| crystal | symmetry | method | result |
|---|---|---|---|
| Au$_{3}$Hg | Pm$\bar{3}$m | r²SCAN | root mean square Fermi velocity 12.79 10⁵ m/s; plasma energy along the a direction 8.30 eV; b-axis plasma frequency 8.30 eV; intraband plasma frequency for c-axis polarisation 8.30 eV |
| Ta$_{2}$In$_{2}$CS$_{2}$ | R$\bar{3}$m | r²SCAN | root mean square Fermi velocity 8.73 10⁵ m/s; plasma energy along the a direction 6.54 eV; b-axis plasma frequency 6.54 eV; intraband plasma frequency for c-axis polarisation 2.69 eV |
| Zr4O5F | P-42m | r²SCAN | root mean square Fermi velocity 7.33 10⁵ m/s; plasma energy along the a direction 3.63 eV; b-axis plasma frequency 3.63 eV; intraband plasma frequency for c-axis polarisation 1.10 eV |
| Ca$_{3}$AgSn$_{3}$ | C2/m | r²SCAN | root mean square Fermi velocity 5.25 10⁵ m/s; plasma energy along the a direction 2.28 eV; b-axis plasma frequency 3.42 eV; intraband plasma frequency for c-axis polarisation 1.50 eV |
| Ti$_{5}$Pt$_{3}$ | P6$_{3}$/mcm | r²SCAN | root mean square Fermi velocity 1.90 10⁵ m/s; plasma energy along the a direction 1.76 eV; b-axis plasma frequency 1.76 eV; intraband plasma frequency for c-axis polarisation 2.00 eV |
| Ag$_{3}$Au$_{3}$In | Imm2 | r²SCAN | root mean square Fermi velocity 12.03 10⁵ m/s |
| MgAuZn2 | F-43m | r²SCAN | root mean square Fermi velocity 14.18 10⁵ m/s; plasma energy along the a direction 8.81 eV; b-axis plasma frequency 8.81 eV; intraband plasma frequency for c-axis polarisation 8.81 eV |
| ordered Hf$_{0.75}$Zr$_{0.25}$N | Pm$\bar{3}$m | r²SCAN | root mean square Fermi velocity 10.94 10⁵ m/s; plasma energy along the a direction 9.03 eV; b-axis plasma frequency 9.03 eV; intraband plasma frequency for c-axis polarisation 9.03 eV |
| In3Sn3Sb2 | P-4m2 | r²SCAN | root mean square Fermi velocity 7.17 10⁵ m/s; plasma energy along the a direction 2.89 eV; b-axis plasma frequency 2.89 eV; intraband plasma frequency for c-axis polarisation 1.63 eV |
| Pt$_{3}$Bi$_{2}$S$_{2}$ | I2$_{1}$3 | r²SCAN | root mean square Fermi velocity 6.20 10⁵ m/s; plasma energy along the a direction 3.02 eV; b-axis plasma frequency 3.02 eV; intraband plasma frequency for c-axis polarisation 3.02 eV |
| BaAcN$_{4}$ | C2/m | r²SCAN | root mean square Fermi velocity 3.92 10⁵ m/s; plasma energy along the a direction 3.17 eV; b-axis plasma frequency 2.03 eV; intraband plasma frequency for c-axis polarisation 2.30 eV |
| Zr$_{5}$Ti$_{4}$ | P6/mmm | r²SCAN | root mean square Fermi velocity 2.56 10⁵ m/s; plasma energy along the a direction 2.66 eV; b-axis plasma frequency 2.66 eV; intraband plasma frequency for c-axis polarisation 2.42 eV |
| Ir$_{2}$Al$_{3}$ | I4/mmm | r²SCAN | root mean square Fermi velocity 3.97 10⁵ m/s |
| Pb$_{2}$SnAs$_{2}$ | R$\bar{3}$m | r²SCAN | root mean square Fermi velocity 8.37 10⁵ m/s; plasma energy along the a direction 3.56 eV; b-axis plasma frequency 3.56 eV; intraband plasma frequency for c-axis polarisation 4.66 eV |
| L12 Cu$_{3}$Zn | - | r²SCAN | root mean square Fermi velocity 11.65 10⁵ m/s; plasma energy along the a direction 9.14 eV; b-axis plasma frequency 9.14 eV; intraband plasma frequency for c-axis polarisation 9.14 eV |
| CaCu$_{4}$P$_{2}$ | R$\bar{3}$m | r²SCAN | root mean square Fermi velocity 5.42 10⁵ m/s; plasma energy along the a direction 3.26 eV; b-axis plasma frequency 3.26 eV; intraband plasma frequency for c-axis polarisation 2.76 eV |
| LiAg2Sb | Pmmn | r²SCAN | root mean square Fermi velocity 6.50 10⁵ m/s; plasma energy along the a direction 1.82 eV; b-axis plasma frequency 1.68 eV; intraband plasma frequency for c-axis polarisation 1.97 eV |
| Hf$_{4}$CN$_{3}$ | P4/mmm | r²SCAN | root mean square Fermi velocity 9.47 10⁵ m/s; plasma energy along the a direction 7.59 eV; b-axis plasma frequency 7.59 eV; intraband plasma frequency for c-axis polarisation 6.57 eV |
| Ta$_{4}$CN$_{3}$ | Pm$\bar{3}$m | r²SCAN | root mean square Fermi velocity 9.87 10⁵ m/s; plasma energy along the a direction 9.66 eV; b-axis plasma frequency 9.66 eV; intraband plasma frequency for c-axis polarisation 9.66 eV |
| Cu$_{3}$GaS$_{4}$ | Pmn2$_{1}$ | r²SCAN | root mean square Fermi velocity 2.94 10⁵ m/s; plasma energy along the a direction 2.83 eV; b-axis plasma frequency 2.46 eV; intraband plasma frequency for c-axis polarisation 3.32 eV |
| SnSb$_{4}$As$_{3}$ | R3m | r²SCAN | root mean square Fermi velocity 6.59 10⁵ m/s |
| LiNiPdSb | P4/nmm | r²SCAN | root mean square Fermi velocity 6.65 10⁵ m/s; plasma frequency anisotropy ω$_{p}$,max/ω$_{p}$,min 1.12 |
| rock-salt YS | Fm-3m | r²SCAN | root mean square Fermi velocity 9.23 10⁵ m/s; plasma energy along the a direction 6.93 eV; b-axis plasma frequency 6.93 eV; intraband plasma frequency for c-axis polarisation 6.93 eV |
| CaCu$_{2}$Ga$_{8}$ | I4/mmm | r²SCAN | root mean square Fermi velocity 9.24 10⁵ m/s; plasma energy along the a direction 6.30 eV; b-axis plasma frequency 6.30 eV; intraband plasma frequency for c-axis polarisation 4.17 eV |